First-principles data

r2SCAN predicts that Ni9Zn2Sb (P4/mmm) has a second-order elastic constant C11 of 256 GPa, a second-order elastic constant C12 of 158 GPa, a second-order elastic constant C13 of 160 GPa, a second-order elastic constant C33 of 244 GPa, a second-order elastic constant C44 of 120 GPa and a second-order elastic constant C66 of 114 GPa. r2SCAN gives orthorhombic Cd₂OS (Pnma, #62) a mean atomic volume of 18.9 Å³ per atom. r2SCAN predicts that Tb2Ni2Zn (Immm) has a nearest-neighbour Ni–Ni distance of 2.47 Å, a d_NN(Ni–Zn) of 2.55 Å and a d_NN(Tb–Ni) of 2.80 Å. r2SCAN predicts that orthorhombic Ga₂La₆Sn (Immm, #71) has a spontaneous magnetization of 0.025 T and a spin polarization ratio at the Fermi level of 17 %. r2SCAN gives hexagonal CaIn₃Mg₂ (P6₃/mmc, #194) an unscreened Drude ħω_p of 4.52 eV, a minimum principal-axis bare plasma energy ħω_p,min of 3.70 eV, a lowest-energy plasmon of 11.28 eV, a localized surface plasmon resonance quality factor −ε_1/ε_2 at 633 nm of 1.2, a solar-weighted absorptance of an optically thick sample of 23 % and a visible transmittance T_vis at a film thickness of 10 nm of 19 %. r2SCAN gives tetragonal Co₂InIr₂Ti₂Zn (P-4m2, #115) an average Ti Bader charge of 1.50 e, an average Co Bader charge of -0.22 e, an average Ir Bader charge of -1.64 e, an average Zn Bader charge of 0.30 e and an average In Bader charge of 0.43 e. r2SCAN+rVV10 gives rhombohedral BrH₂Nd (R-3m, #166) a CBM effective mass of 0.83 m0. r2SCAN gives monoclinic Ag₂La₃Si₄ (C2/m, #12) a nearest-neighbour Si–Si distance of 2.39 Å, a d_NN(Ag–Si) of 2.51 Å and a d_NN(La–Si) of 3.18 Å. r2SCAN+U gives cubic Ba₂NiO₆Pa (Fm-3m, #225) an E_form of -2.96 eV/atom. r2SCAN predicts that rhombohedral CdF₃Na (R3c, #161) has a d_NN(Cd–F) of 2.20 Å and a d_NN(Na–F) of 2.25 Å. r2SCAN predicts that orthorhombic C₃MoY₃ (Cmcm, #63) has a d ln M/d ln V of 2.00 and a bulk modulus (K) of 120 GPa. r2SCAN+U gives monoclinic Co₂MnO₈P₂ (P2₁/c, #14) an E_above_hull of 0.0 meV/atom and a calculated density of 3.63 g/cm^3.